Calculated properties

Calculations on Cr substituting for Fe in NbFeB4 (P6/mmm) (1 in 4) with HSE06 yield a N(E) within ~0.4 eV of E<sub>F</sub> of 0.194 states/eV per atom, a spin polarisation near the Fermi level of -18.84 %, a total magnetization of the cell of 7.358 Bohr magnetons and a maximum spin magnetic moment on a single atom of 2.498 Bohr magnetons.
With r²SCAN+rVV10, we obtain for a neutral C vacancy defect (VC) (site 1 of 3) in ordered Ta<sub>0.6</sub>Nb<sub>0.4</sub>C (Immm, #71) (50-atom cell) a N(E) within ~0.4 eV of E<sub>F</sub> of 0.332 states/eV per atom.
With r²SCAN, we obtain for a Cd atom occupying an Ag lattice site (CdAg) (next to 12 Ag) in PtAg<sub>4</sub> (R-3m, #166) (1 in 28) a N(E) within ~0.4 eV of E<sub>F</sub> of 0.324 states/eV per atom.
With LDA, we obtain for a neutral Ag vacancy in Ca4PdAu2Ag (R-3m) (32-atom cell) a N(E) within ~0.4 eV of E<sub>F</sub> of 0.569 states/eV per atom.
With r²SCAN+SOC, we obtain for an Al atom occupying a Ga lattice site (AlGa) in Ca<sub>2</sub>Pt<sub>2</sub>Ga (P-1, #2) (1 in 6) a N(E) within ~0.4 eV of E<sub>F</sub> of 0.333 states/eV per atom.
With r²SCAN, we obtain for an Ag atom occupying a Rh lattice site (AgRh) (site 2 of 2) in Ir<sub>5</sub>Rh<sub>3</sub> (P4/mmm, #123) (16.7% Ag) a N(E) within ~0.4 eV of E<sub>F</sub> of 1.086 states/eV per atom.
With PBEsol, we obtain for ordered TaAs<sub>1.5</sub>P<sub>0.5</sub> (C2/m, #12) a N(E) within ~0.4 eV of E<sub>F</sub> of 0.140 states/eV per atom.
With HSE06, we obtain for Sn2GeTeSe3 (Cm) a N(E) within ~0.4 eV of E<sub>F</sub> of 0.265 states/eV per atom and a Sn<sub>2</sub>GeTe<sub>4</sub>–Sn<sub>2</sub>GeSe<sub>4</sub> mixing energy (C2/m endmembers as reference) of 10.08 meV per atom.
With PBEsol, we obtain for Co<sub>2</sub>NiAu<sub>6</sub>Ga<sub>6</sub> (R3, #146) a N(E) within ~0.4 eV of E<sub>F</sub> of 0.617 states/eV per atom and a CoAu<sub>2</sub>Ga<sub>2</sub>–NiAu<sub>2</sub>Ga<sub>2</sub> mixing energy (P3m1 endmembers as reference) of -0.565 meV per atom.
Calculations on B2 ScRu (Pm-3m, #221) with LAK yield a N(E) within ~0.4 eV of E<sub>F</sub> of 0.829 states/eV per atom.
With r²SCAN+SOC, we obtain for Ba<sub>2</sub>Ga<sub>3</sub>Sn (Pmm2, #25) a N(E) within ~0.4 eV of E<sub>F</sub> of 0.418 states/eV per atom.
With PBEsol, we obtain for a neutral Co vacancy defect (VCo) in Sr<sub>3</sub>CoIrO<sub>6</sub> (R-3c, #167) (44-atom cell) (remark: doubtful: the run may have ended in a false, metastable or unconverged electronic or spin state) a N(E) within ~0.4 eV of E<sub>F</sub> of 0.533 states/eV per atom, a spin polarisation near the Fermi level of -43.00 %, a total magnetization of the cell of 14.5 Bohr magnetons and a maximum spin magnetic moment on a single atom of 2.630 Bohr magnetons.
Calculations on an In atom occupying a Si lattice site (InSi) in FeSi (Pm-3m, #221) (1 in 16) with r²SCAN (remark: doubtful: the average over energy may be far from the value at the Fermi level itself, and can even change the other way) yield a N(E) within ~0.4 eV of E<sub>F</sub> of 0.193 states/eV per atom.
With HISS, we obtain for a N atom occupying a Ge lattice site (NGe) (site 2 of 7) in SnGe<sub>11</sub> (R3, #146) (1 in 44) a N(E) within ~0.4 eV of E<sub>F</sub> of 0.061 states/eV per atom.
Calculations on a neutral Co vacancy defect (VCo) in NbCo<sub>2</sub>Al<sub>3</sub> (P4/mmm, #123) (24-atom cell) with HISS yield a N(E) within ~0.4 eV of E<sub>F</sub> of 0.299 states/eV per atom.
With optPBE-vdW, we obtain for a Mn atom occupying a Co lattice site (MnCo) (site 2 of 9) in Ru<sub>4</sub>IrCo<sub>9</sub> (P3m1, #156) (11.1% Mn) a N(E) within ~0.4 eV of E<sub>F</sub> of 1.201 states/eV per atom, a spin polarisation near the Fermi level of -8.84 %, a total magnetization of the cell of 9.11 Bohr magnetons and a maximum spin magnetic moment on a single atom of 1.604 Bohr magnetons.
Calculations on a neutral Ni-on-Mg antisite defect (NiMg) in MgNi<sub>3</sub>B (Pm-3m, #221) (35-atom cell) with r²SCAN+rVV10 (remark: doubtful: the average over energy may be far from the value at the Fermi level itself, and can even change the other way) yield a N(E) within ~0.4 eV of E<sub>F</sub> of 0.627 states/eV per atom.
With HISS, we obtain for Ga substituting for Zn (site 1 of 2) in Ag6Zn6Sn (C2/m) (1 in 12) a N(E) within ~0.4 eV of E<sub>F</sub> of 0.203 states/eV per atom.
With PBEsol, we obtain for Ca<sub>2</sub>Pd<sub>3</sub>Sb<sub>2</sub> (C2/m, #12) a N(E) within ~0.4 eV of E<sub>F</sub> of 0.420 states/eV per atom.
With rVV10, we obtain for a neutral Al vacancy in YCu3Al2 (P6/mmm) (54-atom cell) a N(E) within ~0.4 eV of E<sub>F</sub> of 0.483 states/eV per atom.
With r²SCAN+SOC, we obtain for a Pd atom occupying a Rh lattice site (PdRh) in Nb<sub>5</sub>Ir<sub>4</sub>Rh (P4/mmm, #123) (1 in 4) a N(E) within ~0.4 eV of E<sub>F</sub> of 0.800 states/eV per atom.
With SCAN+rVV10, we obtain for a Hf atom occupying a Zr lattice site (HfZr) in Zr<sub>3</sub>PtNiAuZn<sub>3</sub> (P3, #143) (1 in 9) a N(E) within ~0.4 eV of E<sub>F</sub> of 0.543 states/eV per atom.
With HSE06, we obtain for Sb substituting for Al in Pt3Al (I4/mcm) (1 in 8) a N(E) within ~0.4 eV of E<sub>F</sub> of 0.386 states/eV per atom.
Calculations on a neutral Si vacancy defect (VSi) in Co<sub>3</sub>Si (Pm-3m, #221) (32-atom cell) with HSE06 yield a N(E) within ~0.4 eV of E<sub>F</sub> of 0.224 states/eV per atom, a spin polarisation near the Fermi level of 12.85 % and a maximum spin magnetic moment on a single atom of 1.908 Bohr magnetons.
Calculations on V<sub>2</sub>CrMn (P4/mmm, #123) with r²SCAN+rVV10 yield a N(E) within ~0.4 eV of E<sub>F</sub> of 0.602 states/eV per atom.
Calculations on PdAuAg<sub>6</sub> (P-6m2, #187) with r²SCAN+SOC yield a N(E) within ~0.4 eV of E<sub>F</sub> of 0.273 states/eV per atom.
Calculations on a S atom occupying a N lattice site (SN) (site 2 of 2) in Hf<sub>8</sub>CN<sub>4</sub> (R-3m, #166) (1 in 8) with r²SCAN yield a N(E) within ~0.4 eV of E<sub>F</sub> of 0.427 states/eV per atom.
Calculations on ordered Mg<sub>0.75</sub>Zn<sub>0.25</sub>Pt (C2/m, #12) with SCAN+rVV10 yield a N(E) within ~0.4 eV of E<sub>F</sub> of 0.230 states/eV per atom.
With optB88-vdW, we obtain for a neutral N vacancy in TaNbN2 (P-3m1) (36-atom cell) a N(E) within ~0.4 eV of E<sub>F</sub> of 0.386 states/eV per atom.
Calculations on Zr6RuTe2 (P31m) with r²SCAN+D3(BJ)-ATM yield a N(E) within ~0.4 eV of E<sub>F</sub> of 0.730 states/eV per atom.
With LDA, we obtain for MnTe2 (Cmcm) a N(E) within ~0.4 eV of E<sub>F</sub> of 0.369 states/eV per atom and a maximum spin magnetic moment on a single atom of 3.289 Bohr magnetons. When MnTe2 (cubic, Pa-3) is measured, the ordered moment is 5 μB (for Mn, 4.2 K).
With r²SCAN, we obtain for Zr4C3Si (P63/mmc) (remark: doubtful) a N(E) within ~0.4 eV of E<sub>F</sub> of 0.201 states/eV per atom.